TaAs in I41md, neutral As vacancy, As-rich | r2SCAN | energy of formation with atoms fixed at their unrelaxed positions 4.57 eV | change in net magnetisation 0.0 μ_B
CuAlTe0.208Se1.792 in I-42d, random alloy | r2SCAN+rVV10 | mixing energy 8.3 meV atom⁻¹ | regular-solution interaction parameter 0.178 eV per shared site | ρ 4.90 g/cm^3 | unit-cell volume increase over the Vegard value 0.0 %
Bi2MgS4 (bismuth magnesium sulfide) in C2/m, No. 12, (31-2) slab, terminated by S over Bi | r2SCAN | directionally averaged tensile surface stress 0.3 N/m
BaYCuSe3 (barium yttrium copper selenide) in Cmcm, No. 63, vacancy on the copper sublattice | DD-RSH-CAM (remark: further charges may be stable) | (1+/1-) level relative to the valence band maximum 0.20 eV | (1+/1-) level's depth below the conduction band minimum 1.96 eV
monoclinic HfO2 in P21/c, Sc on Hf's site next to a vacancy of O | HSE06 | (1-/2-) level relative to the valence band maximum 5.57 eV | (1-/2-) level's depth below the conduction band minimum 0.12 eV
cubic GaSb, pair made of substitutional zinc on the gallium site and gallium on the antimony site | r2SCAN | (1-/2-) level relative to the valence band maximum 0.44 eV
Ba2Ta15O32 (barium tantalum oxide) in R-3, No. 148 | r2SCAN | theoretical Eg 0.0 eV
MgPtAu2O4 (magnesium platinum gold oxide) in P2/m, No. 10, (11-1) slab, terminated by 2 O over MgPtAu2, from the bulk band edges | r2SCAN | valence band maximum below the vacuum level 5.2 eV
SrAu2SnSe4 (strontium gold tin selenide) in I222, No. 23, substitutional lithium on the strontium site | HSE06 | acceptor ionization energy (0/1-) 0.04 eV | (0/1-) level's depth below the conduction band minimum 1.27 eV
pyrochlore Sc2Si2O7 in Fd-3m, Ce on Sc's site, in the growth that favours it most | r2SCAN with HSE06 band edges | ΔHf (EF = E_VBM + Eg/2) 1.43 eV
zincite (OZn), pair made of substitutional tin on the zinc site and substitutional tin on the zinc site | HSE06 (remark: Sn_Zn–Sn_Zn(+4) may not be converged) | binding energy for Sn_{Zn}^2+ + Sn_{Zn}^2+ -> (Sn_{Zn}-Sn_{Zn})^4+ (energy released on pairing) -1.47 eV
TaMoC in P4/nmm, (001) surface, ending in TaC over Mo | r2SCAN | directionally averaged tensile surface stress 7.1 N/m
trigonal Ge4Sb2Te7, (0001) slab, terminated by Te over Sb, from the bulk band edges | r2SCAN+rVV10 | valence band maximum below the vacuum level 4.4 eV
ordered Mg0.5Zn0.5Se in P-4m2, No. 115, substitutional aluminum on the magnesium site | r2SCAN+rVV10 with HSE06 band edges (remark: further charges may be stable) | (1+/0) level relative to the valence band maximum 2.90 eV | donor ionization energy (1+/0) 0.04 eV
Bi2Ti2O7 (bismuth titanium oxide) in C2/m, No. 12, (010) slab, terminated by Bi over 2 O, from the bulk band edges | r2SCAN | valence band maximum below the vacuum level 5.8 eV
tetragonal YNbO4 in I41/a, interstitial H, in the growth that favours it most | r2SCAN with HSE06 band edges | ΔHf (EF = E_VBM + Eg/2) 0.93 eV